Simulation summary

Sb4AsTe4Br (Cm) by vdW-DF-cx -> computed bandgap energy 0.26 eV
YSc2AlN4 (Cm, #8) by hybrid DFT (HSE06) -> computed bandgap energy 1.39 eV